First-principles data

Within r²SCAN, WMoO6 in P4mm (+2% biaxial strain in the (001) plane, other dimensions held) is found to have an energy difference ΔE with respect to the unstrained lattice of 16.60 meV/atom and an avg. in-plane stress (+ = tension) of 9.561 GPa.
Within GW (G₀W₀@LDA), the strontium magnesium sulfide SrMgS2 in P4/mmm is found to have a calculated band-gap energy of 2.86 eV.